First-principles data

r2SCAN+rVV10 gives BHS (No. 160) a density of 1.90 g/cm³, an energy above competing phases of 34 meV/atom and a cohesive energy of 4.29 eV/atom.
r2SCAN meta-GGA predicts that potassium thioantimonate (K3SbS4) (No. 160) has a density of 2.62 g/cm³ and a cohesive energy of 3.18 eV/atom.
r2SCAN meta-GGA predicts that Na4IBr3 (No. 221) has a density of 3.36 g/cm³, an energy above competing phases of 19 meV/atom and a cohesive energy of 2.90 eV/atom.
r2SCAN meta-GGA gives Na2NiRuAs2 (No. 115) a density of 5.38 g/cm³, a cohesive energy of 3.57 eV/atom and a states at Fermi level of 0.557 per eV per atom.
r2SCAN+rVV10 gives holmium(III) sulfide (Ho2S3) (No. 71) a density of 5.59 g/cm³ and an energy above competing phases of 21 meV/atom. Experimentally, Ho2S3 (δ, P21/m) has a density of 6.06 g/cm³.
r2SCAN meta-GGA predicts that LuPdGe (No. 189) has a density of 10.71 g/cm³, an energy above competing phases of 16 meV/atom, a cohesive energy of 5.08 eV/atom and a states at Fermi level of 0.50 per eV per atom.
r2SCAN+rVV10 predicts that Ga4P4Se3S13 (No. 1) has a density of 3.05 g/cm³ and a cohesive energy of 3.58 eV/atom.
r2SCAN meta-GGA gives Cs2Au2Hg (Cm) a density of 7.08 g/cm³, an energy above competing phases of 71 meV/atom and a cohesive energy of 1.99 eV/atom.